DFT-r2SCAN gives the neutral V_As defect in KLi2As (Pmmn) (under arsenic-rich conditions) a formation energy of the unrelaxed defect of 4.31 eV.

DFT-r2SCAN predicts that a neutral O vacancy in Sn7GeO16 (Immm) (site 4f at 0.21 0.5 0, O-rich) has a formation energy of the unrelaxed defect of 4.63 eV and a ΔM_tot of 0.0 μ_B.

DFT-r2SCAN gives the neutral V_N defect in ordered Zr0.125Ti0.875N (Fm-3m) (8c position, (x, y, z) = (0.25, 0.25, 0.25), nitrogen-rich environment) a formation energy of the unrelaxed defect of 3.23 eV and a ΔM_tot of 0.0 μ_B.

DFT-r2SCAN gives the neutral V_Ir defect in SrIrO4 (C2/c) (under iridium-rich conditions) a formation energy of the unrelaxed defect of 10.92 eV and a ΔM_tot of 1 μ_B.

DFT-r2SCAN predicts that the neutral V_Ti defect in TiRhSi (Pnma) (under titanium-rich conditions) has a formation energy of the unrelaxed defect of 3.63 eV and a ΔM_tot of 0.0 μ_B.

DFT-r2SCAN predicts that the neutral V_Tb defect in Tb2RuB6 (Pbam) (4g (0.06, 0.13, 0), terbium-rich growth) has a formation energy of the unrelaxed defect of 4.86 eV and a change in total magnetization ΔM (4f moments not counted) of 0.0 μ_B.

r2SCAN+rVV10 predicts that the neutral V_S defect in Sr3Sn5S12 (Ia-3d) (under sulfur-rich conditions) has a formation energy of the unrelaxed defect of 2.01 eV and a ΔM_tot of 0.0 μ_B.

DFT-r2SCAN gives the neutral V_Mo defect in Mo15Se19 (R-3c) (36f position, fractional coordinates 0.01, 0.16, 0.71, molybdenum-rich environment) a formation energy of the unrelaxed defect of 2.66 eV and a ΔM_tot of 0.0 μ_B.

DFT-r2SCAN predicts that the neutral V_Bi defect in Ga8BiAs7 (F-43m) (under bismuth-rich conditions) has a formation energy of the unrelaxed defect of 2.38 eV.

DFT-r2SCAN gives the neutral V_Si defect in Sr13Al6Si8O (C2/m) (4i site at (0.13, 0, 0.96), Si-rich conditions) a formation energy of the unrelaxed defect of 2.02 eV.

DFT-r2SCAN predicts that the neutral V_Au defect in La3Mg2Au3Tl (Amm2) (lattice site 2a (0 0 0.61), μ_Au at the Au-rich limit) has a formation energy of the unrelaxed defect of 2.18 eV.

DFT-r2SCAN gives a neutral O vacancy in PbSb2O6-type SrSb2O6 (P-31m) (O-rich) a formation energy of the unrelaxed defect of 4.37 eV and a ΔM_tot of 0.0 μ_B.

r2SCAN+rVV10 gives the neutral V_S defect in Bi3O2S3 (I4/mmm) (4e (0, 0, 0.48), S-rich environment) a formation energy of the unrelaxed defect of 1.27 eV and a ΔM_tot of 0.0 μ_B.

r2SCAN+rVV10 predicts that the neutral V_Bi defect in La2Bi (I4/mmm) (under bismuth-rich conditions) has a formation energy of the unrelaxed defect of 4.36 eV and a ΔM_tot of -4.3 μ_B.

DFT-r2SCAN predicts that a neutral Mg vacancy in Sr3MgGeN4 (Pnna) (Mg-rich) has a formation energy of the unrelaxed defect of 5.68 eV and a ΔM_tot of 2 μ_B.

DFT-r2SCAN predicts that a neutral U vacancy in Ba2MgUO6 (Fm-3m) (U-rich) has a formation energy of the unrelaxed defect of 22.38 eV and a ΔM_tot of 0.0 μ_B.

DFT-r2SCAN predicts that the neutral V_Co defect in Zr2CoSi2 (C2/m) (under cobalt-rich conditions) has a formation energy of the unrelaxed defect of 1.87 eV and a ΔM_tot of 1.7 μ_B.

DFT-r2SCAN gives the neutral V_Mg defect in pyrite-type MgO2 (under magnesium-rich conditions) a formation energy of the unrelaxed defect of 9.20 eV and a ΔM_tot of 2 μ_B.

r2SCAN+rVV10 gives the neutral V_As defect in Sn4As3 (R-3m) (lattice site 3a (0 0 0), μ_As at the As-rich limit) a formation energy of the unrelaxed defect of 1.47 eV.

DFT-r2SCAN gives the neutral V_Al defect in α-AlF3 (under aluminum-rich conditions) a formation energy of the unrelaxed defect of 19.86 eV and a ΔM_tot of 3 μ_B.

DFT-r2SCAN gives the neutral V_N defect in Ti5CN4 (R-3m) (6c position, (x, y, z) = (0, 0, 0.1), nitrogen-rich environment) a formation energy of the unrelaxed defect of 3.36 eV and a ΔM_tot of 0.0 μ_B.

DFT-r2SCAN gives a neutral Pd vacancy in Ba8RhPd5 (I-4) (site 8g at 0.12 0.25 0.62, Pd-rich) a formation energy of the unrelaxed defect of 1.01 eV and a ΔM_tot of 0.0 μ_B.

DFT-r2SCAN gives the neutral V_Pb defect in LaPrMgPb (F-43m) (under lead-rich conditions) a formation energy of the unrelaxed defect of 2.75 eV.

DFT-r2SCAN predicts that a neutral B vacancy in Pr3WO6(BO3) (P63) (B-rich) has a formation energy of the unrelaxed defect of 10.64 eV and a change in total magnetization ΔM (4f moments not counted) of 1 μ_B.